Simulation summary

Crystal	Case	Functional	Remark	Result
amorphous SiO2 with 4.1 Si-CH3 per nm²	one impact of a neutral 25 eV Ar atom, incident along the normal, aimed at a point 0.1 Å from the highest Si atom, on a line that passes 1.28 Å from H 1.7 Å above the top and 1.40 Å from C 0.8 Å above the top, slab at 0 K	r2SCAN molecular dynamics	the total energy wasn't well conserved; one trajectory, not a mean; a learned potential made the glass	kinetic energy of the atoms that stay (at the run's end, after 241 fs) 9.30 eV; gain in potential energy (at the run's end, after 241 fs) 9.19 eV; energy carried off by the damping that stands for the surrounding solid (at the run's end, after 241 fs) 3.68 eV
ML MoS2	one impact of a neutral 5 eV H atom, incident along the normal, aimed at a point 0.1 Å from the highest Mo atom, on a line that passes 1.77 Å from S at the top and 1.80 Å from S at the top, slab at 0 K	r2SCAN molecular dynamics	one trajectory, not a mean	kinetic energy of the atoms that stay (at the run's end, after 86 fs) 0.15 eV; gain in potential energy (at the run's end, after 86 fs) 0.13 eV; energy carried off by the damping that stands for the surrounding solid (at the run's end, after 86 fs) 0.00 eV
bare Pt(111) surface	one impact of a neutral 6.8 eV Xe atom, 45° off-normal incidence, aimed along a line 1.40 Å from one top-layer Pt atom and 1.12 Å from another, substrate temperature 0 K	r2SCAN molecular dynamics	one trajectory, not a mean	kinetic energy of the atoms that stay (at the run's end, after 437 fs) 0.88 eV; gain in potential energy (at the run's end, after 437 fs) 1.30 eV; energy carried off by the damping that stands for the surrounding solid (at the run's end, after 437 fs) 0.81 eV
bare W(100) surface	one impact of a neutral 25 eV He atom, incident along the normal, on a line that passes 0.19 Å from W 1.5 Å below the top and 0.21 Å from W 4.7 Å below the top, slab at 0 K	r2SCAN molecular dynamics	one trajectory, not a mean	kinetic energy of the atoms that stay (at the run's end, after 96 fs) 0.93 eV; gain in potential energy (at the run's end, after 96 fs) 0.90 eV; energy carried off by the damping that stands for the surrounding solid (at the run's end, after 96 fs) 0.01 eV